Calculated properties

The reaction MoCl5 → MoCl4* + Cl* at a full inhibitor layer of octylphosphonic acid (bound by OctPO3H2 → PC8H18O3* + ½ H2; 5.0 per nm²), less one molecule per cell, on clean (100) surface of TiN (in-plane cell area 1.78 nm², pressure of the gas 10 Pa) was studied in transition-state theory on rev-vdW-DF2//r2SCAN+rVV10 (remark: not checked against measurements; an unconfirmed saddle; each molecule is taken to wait as the bound ion; the adsorbed precursor is ionized, so this holds only at about one per cell; with estimated vibrations), where its Arrhenius activation energy for reaction from the adsorbed state (400 °C) equals 0.70 eV, its log10 of the rate constant from the adsorbed state in s⁻¹ at 400 °C equals 5.6 and its log10 of the site-normalised forward rate (s⁻¹) at 400 °C, reverse step neglected equals 1.1.

Within transition-state theory on r2SCAN+rVV10, the reaction O-H* + Hf(NMe2)4 → O-Hf(NMe2)3* + HNMe2 (Hf(NMe2)4 = tetrakis(dimethylamido)hafnium) at a full inhibitor layer of benzotriazole (bound by benzotriazole + OH* → C6H4N3* + H2O; 4.2 per nm²) on amorphous HfO<sub>2</sub> with 6.7 OH per 100 Å² of surface (in-plane cell area 1.19 nm², pressure of the gas 10 Pa) (remark: not checked against measurements; a higher saddle may lie on the way; a surface atom is drawn up, over an unknown barrier; an unconfirmed saddle; one patch of a glass that a learned potential made; with estimated vibrations) is found to have a lg(A/s⁻¹) for the forward reaction of the adsorbed reactant, T = 250 °C of 9.9 and a log10 of the rate constant from the adsorbed state in s⁻¹ at 250 °C of -22.6.

Dicarbonyl(cyclopentadienyl)(ethyl)ruthenium adsorbed on a full inhibitor layer of acetic acid (bound by AcOH + OH* → C2H3O2* + H2O; 3.4 per nm²), less one molecule per cell, on amorphous SiO<sub>2</sub> with 4.1 OH per 100 Å² of surface (cell footprint 1.45 nm²) was studied in transition-state theory on r2SCAN+rVV10 (remark: not checked against measurements; one patch of a glass that a learned potential made; the slab has a lower form; with estimated vibrations), where its Arrhenius desorption activation energy of the intact molecule at 250 °C equals 0.63 eV, its base-10 logarithm of the Arrhenius A factor for non-dissociative desorption in s⁻¹ at 250 °C equals 17.9, its log10 of the molecular desorption rate constant in s⁻¹ at 150 °C equals 10.4, its log10 of the molecular desorption rate constant in s⁻¹ at 250 °C equals 11.8 and its log10 of the molecular desorption rate constant in s⁻¹ at 350 °C equals 12.8.

The reaction CCTBA → C12H9Co2O6* + H* (by C-H scission; CCTBA = dicobalt hexacarbonyl tert-butylacetylene) at a full inhibitor layer of aniline (bound by aniline → C6H6N* + ½ H2; 1.9 per nm²) on bare Ru(0001) (1.57 nm² cell, gas at 10 Pa) was studied in transition-state theory on rev-vdW-DF2//r2SCAN+rVV10 (remark: not checked against measurements; from a constrained structure, not a true saddle; other bonds change too; the inhibitors move aside, over an unknown barrier; the top may be a constrained point on the way into the layer; with estimated vibrations), where its log10 of the rate constant from the adsorbed state in s⁻¹ at 250 °C equals 7.7.

The reaction [C2H3O2]* + CoCp(CO)2 → [C2H3O2]Co(C5H5)(CO)* + CO (CoCp(CO)2 = dicarbonyl(cyclopentadienyl)cobalt) at a full inhibitor layer of acetic acid (bound by AcOH → C2H3O2* + ½ H2; 6.7 per nm²) on bare Cu(111) (1.48 nm² cell, gas at 10 Pa) was studied in transition-state theory on optB88-vdW//r2SCAN+rVV10 (remark: not checked against measurements; its electronic state is in doubt; with estimated vibrations), where its log10(r<sub>net</sub> / s⁻¹) per site at 150 °C, competing reactions neglected equals -14.6, its log10(r<sub>net</sub> / s⁻¹) per site at 250 °C, competing reactions neglected equals -12.0 and its log10(r<sub>net</sub> / s⁻¹) per site at 350 °C, competing reactions neglected equals -10.1.

Within r2SCAN+rVV10, the reaction MoCl5 → MoCl4* + Cl* at a full inhibitor layer of phenol (bound by phenol → C6H5O* + ½ H2; 2.7 per nm²), less one molecule per cell, on bare W(110) (1.48 nm² cell) is found to have a partial charge of the reacting W atom at the transition state from Bader analysis of 0.28 e, a partial charge of the reacting Mo atom at the transition state from Bader analysis of 1.21 e and a partial charge of the reacting Cl atom at the transition state from Bader analysis of -0.61 e.